Calculated properties

Within rev-vdW-DF2//r²SCAN+rVV10, the reaction C3H9OSi* + H* → C3H10OSi at a full inhibitor layer of (dimethylamino)trimethylsilane (bound by SiMe3(NMe2) + H* → SiC3H9* + C2H7N; 2.5 per nm²) on amorphous Si2N2O (1.7 NH2/nm², 3.4 OH/nm², 3.4 NH/nm²) (1.18 nm² cell) (remark: r2SCAN+rVV10 missed its lab check on layers' densities and losses; from a constrained structure, not a true saddle; its edge-sharing tetrahedra may be unusually reactive; one patch of a glass that a learned potential made; the slab has a lower form) is found to have an activation energy of 3.35 eV.

The etch step (*Si)SiHCl2 + HF(g) → *SiH + SiHCl2F(g) (HF breaking the last Si-Si back bond) on Si(111), with one H on each top Si atom (1.15 nm² cell) was studied in HSE06-D3(BJ)//r²SCAN+rVV10 with a CCSD(T) cluster correction (remark: r2SCAN+rVV10 missed its lab check on barriers), where its forward barrier from the adsorbed state equals 1.83 eV, its energy of the transition state with respect to the infinitely separated reactants equals 1.67 eV and its activation energy of the reverse reaction starting from the adsorbed products equals 2.96 eV.

The etch step (*O)3SiCl + Cl2(g) → (*O)2SiCl2 + *OCl (Cl2 breaking the Si-O back bond) on amorphous SiO2 with 4.1 OH per nm² (at the Si that starts bonded to O at 1.61, O at 1.63, O at 1.64 and Cl at 2.01 Å, whose 1.64 Å bond breaks, 1.45 nm² cell) was studied in r²SCAN+rVV10 (remark: this method missed its lab check on barriers; a lower path may exist; one patch of a glass that a learned potential made; one site of one small amorphous model; the surface is metastable, as it has a lower form), where its forward barrier from the adsorbed state equals 2.96 eV, its energy of the transition state with respect to the infinitely separated reactants equals 2.50 eV, its backward barrier equals 2.15 eV and its effective barrier (largest energy rise from an earlier to a later state along the pathway) equals 2.96 eV.

The etch step *Hf + *OH + HCl(g) → *Hf-Cl + H2O(g) (HCl turning OH into H2O; once the site has reacted with 1 HCl) on pristine amorphous HfO2 surface (1.19 nm² cell) was studied in HSE06-D3(BJ)//r²SCAN+rVV10 (remark: not checked against measurements; a barrierless path may exist; one patch of a glass that a learned potential made), where its activation energy Ea, referenced to the adsorbed state equals 0.44 eV, its ETS − E_separated reactants equals -0.04 eV, its activation energy of the reverse reaction, measured from the adsorbed products equals 0.24 eV and its highest overall barrier between any state and a later state, with the desorption step counted equals 0.55 eV.

The reaction MoO2Cl2 → MoO2Cl* + Cl* on amorphous WO3 with 4.1 × 10¹⁴ OH/cm² (model of W native oxide) (1.46 nm² cell) was studied in rev-vdW-DF2//r²SCAN+rVV10 (remark: r2SCAN+rVV10 missed its lab check on barriers; one patch of a glass that a learned potential made; the saddle may be that of another motion), where its activation energy Ea referenced to the adsorbed state equals 0.27 eV and its energy of the transition state with respect to the separated reactants equals -0.27 eV.

Within ωB97M-V//r²SCAN+rVV10, the reaction CH4(g) + H* → CH3* + H2(g) (exchange with a surface group; the two bonds swap partners) at a surface Si atom at a step's edge on H-covered (000-1) surface of the 4H polytype of SiC, with bilayer steps (2.62 nm² cell) (remark: not checked against measurements) is found to have an Ea (relative to the adsorbed state) of 3.79 eV, an ETS − E(separated reactants) of 3.62 eV, a reverse reaction barrier relative to the adsorbed product state of 3.32 eV and an energetic span δE, max(Ej − Ei) with state j after state i, desorption included of 3.79 eV.

Within HSE06-D3(BJ)//r²SCAN+rVV10, the etch step (*Si)2Ge(OH)2 + H2O(g) + H2O(g) → (*Si)Ge(OH)3 + *SiH + H2O(g) (H2O breaking the Ge-Si back bond, with a second H2O as the proton's relay; once the site has reacted with 1 H2O) on Si0.5Ge0.5(100)(2×1) with two H per dimer (one on each atom) (at the Ge that starts bonded to O at 1.79, O at 1.81, Si at 2.40 and Si at 2.41 Å, whose 2.40 Å bond breaks, 1.22 nm² cell) (remark: r2SCAN+rVV10 missed its lab check on barriers; one random arrangement of the alloy) is found to have a forward barrier from the adsorbed state of 2.34 eV, an energy of the transition state with respect to the infinitely separated reactants of 1.30 eV and an activation energy of the reverse reaction starting from the adsorbed products of 1.57 eV.

Within PBE0-D3(BJ) on r²SCAN+rVV10 geometries, the reaction Al-O + H2O → Al-OH + H-O of one molecule with one Al-O bond in glassy HfAl2O5 (at one 1.75 Å bond picked as typical, with the attacked Al bonded to 4 O, and the leaving O to 1 Al and 2 Hf at angles of 96° and 126° to the bond) (remark: barely checked against measurements; a learned potential made the glass; other bonds change too; probably about 0.2 eV too low, to judge by coupled cluster on molecules; the search is unsure in glasses with a metal; the attacked bond doesn't fully break) is found to have an E_act with respect to the molecule's most favorable state next to the bond of 0.83 eV.

Within r²SCAN+rVV10, the reaction MoOCl4 → MoCl4* + O* at a full inhibitor layer of acetylacetone (enol) (bound by Hacac → C5H7O2* + ½ H2; 3.3 per nm²) on bare Mo(110) surface (1.54 nm² cell) (remark: not checked against measurements; from a constrained structure, not a true saddle; the adsorbed precursor is ionized, so this holds only at about one per cell; the inhibitors move aside, over an unknown barrier) is found to have an activation energy Ea referenced to the adsorbed state of 0.66 eV.

The reaction Hf(NMe2)4 → Hf(NMe2)3* + NMe2* (Hf(NMe2)4 = tetrakis(dimethylamido)hafnium) on Ru(0001), with a quarter layer of O in hcp hollows (2×2) (1.01 nm² cell) was studied in optB88-vdW//r²SCAN+rVV10 (remark: r2SCAN+rVV10 missed its lab check on barriers; crowded by its periodic images; the saddle may be that of another motion), where its activation energy Ea referenced to the adsorbed state equals 0.40 eV and its energy of the transition state with respect to the separated reactants equals -2.47 eV.

The reaction N-AlEt2* + H → N-AlEt* + C2H6 (ligand's removal by a hydrogen atom; following N-H* + AlEt3 → N-AlEt2* + C2H6; the grafted Al is bonded to one N and one NH2 of the surface) on AlN(10-10) with NH2 on every surface Al and H on every surface N, one per atom (0.93 nm² cell) was studied in HSE06-D3(BJ)//r²SCAN+rVV10 (remark: not checked against measurements), where its Ea (relative to the adsorbed state) equals 0.65 eV, its ETS − E(separated reactants) equals 0.61 eV, its reverse reaction barrier relative to the adsorbed product state equals 2.16 eV and its energetic span δE, max(Ej − Ei) with state j after state i, desorption included equals 0.65 eV.

The etch step ClF3(g) → ClF2 (near the surface, with no covalent bond to it) + F (on 1 S), where the ClF2 is held as an anion (ClF3 breaking its Cl-F bond) on monolayer MoS2 (1.40 nm² cell) was studied in rev-vdW-DF2//r²SCAN+rVV10 (remark: not checked against measurements), where its activation energy Ea, referenced to the adsorbed state equals 0.19 eV, its ETS − E_separated reactants equals -0.19 eV, its barrier height for the reverse reaction equals 0.25 eV and its overall activation energy, taken as the largest climb from any state to a later one equals 0.19 eV.

The etch step CF4(g) → CF3 (on 1 Ge) + F (on 1 Ge) (CF4 breaking its C-F bond) on bare Ge(100), with buckled dimers (p(2×2)) (1.28 nm² cell) was studied in RPBE//r²SCAN+rVV10 (remark: not checked against measurements), where its activation energy Ea, referenced to the adsorbed state equals 1.40 eV, its ETS − E_separated reactants equals 1.58 eV, its barrier height for the reverse reaction equals 2.46 eV and its overall activation energy, taken as the largest climb from any state to a later one equals 1.58 eV.

Within r²SCAN+rVV10, the ligand transfer F* + HBr → Br* + HF, which hands Br to a top Al atom (originally bonded to 3 O and 3 F) on fluorine-passivated α-Al2O3(0001) with 15.3 fluorine atoms per nm² (1.37 nm² cell) (remark: this method missed its lab check on barriers; a lower path may exist) is found to have an activation energy Ea, referenced to the adsorbed state of 3.45 eV, an ETS − E_separated reactants of 3.29 eV, a reverse barrier height referenced to an intermediate of 2.04 eV and a highest overall barrier between any state and a later state, with the desorption step counted of 3.45 eV.

The reaction Sn (second layer) + Si (top layer) → Sn (top layer) + Si (second layer) (direct exchange between the top two layers; the two bonded atoms swap places directly, with no adatom or vacancy to help) on Si(001)-2x1:H (2.36 nm² cell) was studied in r²SCAN+rVV10 (remark: not checked against measurements), where its activation barrier equals 3.11 eV, its reverse activation barrier Ea(rev) equals 3.07 eV and its overall reaction barrier, maximum energy rise from any state to a subsequent state equals 3.11 eV.

Within rev-vdW-DF2//r²SCAN+rVV10, the etch step *AlCl2 + *Cl → AlCl3(g) (the Al is an adatom, and takes Cl from the terrace) on (111) surface of aluminum carrying 5.4 Cl per nm² on the terrace (1.10 nm² cell) (remark: not checked against measurements) is found to have an activation barrier of 0.11 eV and a highest overall barrier between any state and a later state, with the desorption step counted of 1.01 eV.